Calculated properties

Formula & Space group & Case & Method & Remark & Result \\
\hline
beta-gallium oxide & C2/m, monoclinic & interstitial copper diffusion, path: the lowest for long-range travel along one line, charge +1 & HSE06 & not checked against measurements & migration barrier 0.16 eV; migration volume (positive if pressure raises the barrier) -0.4 Å³; slope of the migration barrier with tensile biaxial strain in the (001) plane 6 meV/%; slope of the migration barrier with tensile strain under uniaxial stress along [100] -3 meV/% \\
β-silicon nitride & - & diffusion of the $\mathrm{O_{N}}$-$\mathrm{Vac_{N}}$ complex, path: the lowest for long-range travel along one line, charge +2 & r2SCAN & the pair may not be bound; not checked against measurements & migration barrier 4.82 eV \\
zirconium diboride & P6/mmm, hexagonal & zirconium vacancy hopping, self-diffusion & r2SCAN & not checked against measurements; activation energies built on it missed their lab check & migration barrier (within the (001) plane) 6.10 eV; upper bound on the migration barrier (in all three dimensions) 8.30 eV \\
W & Im-3m & W migration by the vacancy mechanism, self-diffusion & RPBE on r²SCAN geometries & not checked against measurements & migration barrier (in all three dimensions) 1.68 eV \\
titanium & P6$_3$/mmc, hexagonal & vacancy-assisted molybdenum migration, on Ti's site, paired with a vacancy of Ti & optB86b-vdW on r²SCAN geometries & not checked against measurements; a lower path may be missing & migration barrier (in all three dimensions) 0.35 eV; top of the highest hop in which the guest moves (above the lowest guest-vacancy pair) 0.37 eV \\
adsorbed vanadium atom on the Si/V-terminated (11-20) facet of VSi$_2$ in the C40 structure & - & ideal cut, lowest-energy termination & RPBE & the same calculation in r2SCAN missed its lab check on pure metals' adatoms; its lowest form is V on Si's site plus Si adatom; a lower path may exist; uses lower magnetic states in which it wasn't relaxed; this ideal face wouldn't be stable in equilibrium & migration barrier (along [001]) 2.26 eV; activation energy of diffusion, formation plus migration (along [001], stoichiometric crystal at 300 °C) 3.38 eV; migration barrier counted from the lowest metastable state on its path (along [001]) 1.63 eV; migration barrier (across [001]) 1.54 eV; activation energy of diffusion, formation plus migration (across [001], stoichiometric crystal at 300 °C) 2.65 eV; migration barrier counted from the lowest metastable state on its path (across [001]) 0.91 eV \\
diffusion of the interstitial O along the Σ5 (310)[001] symmetric tilt grain boundary in CsCl-type RuAl & - & - & RPBE & not checked against measurements & migration barrier (along [001]) 0.62 eV; migration barrier (along [1-30]) 2.50 eV; migration barrier in the easiest direction minus the bulk's -0.64 eV; migration barrier in the easiest direction minus the bulk's, plus the segregation energy -2.38 eV \\
pentatitanium trisilicide & P6$_3$/mcm, hexagonal & vacancy-assisted gold migration, on Ti's site, paired with a vacancy of Ti & PBEsol on r²SCAN geometries & not checked against measurements; activation energies built on it missed their lab check & migration barrier (along [001]) 2.74 eV; upper bound on the migration barrier (in all three dimensions) 3.15 eV; top of the highest hop in which the guest moves (above the lowest guest-vacancy pair) 1.31 eV \\